First-principles data

Compound	Symmetry	Functional	Formation energy [eV/atom]
CuRhSr2	P6_3/mmc, hexagonal	vdW-DF3-opt2	-0.22
ZnSbAs	R3m, rhombohedral	rev-vdW-DF2	0.13